compound, symmetry, system, method, remark, formation energy [eV/atom]
intermetallic MnCo₂Ni₉, I4/mmm, "I4/mmm ordered phase, 67% dissimilar pairs", GGA-PBEsol, -, -0.02
intermetallic Li₃AcBi₂, P3̄m1, -, SevenNet-l3i5 (machine-learned potential), -, -0.69
Li₂HgSiSe₄, Pmn2₁, -, PET-OMAD-S (machine-learned potential), -, -0.72
intermetallic YAu₂SnAl, P4/nmm, -, MS-B86bl, -, -0.73
TiRuNi3Ga3, Amm2, -, r²SCAN, -, -0.46
lanthanum zirconium nitride (LaZrN₂), R3̄m, -, OFR2, doubtful: it includes the strain energy of another functional's geometry, -1.82
PbCd₂SSe₂, P3m1, -, GGA-PBEsol, -, -0.52
CaGeTe₂, Imma, -, r²SCAN, -, -0.90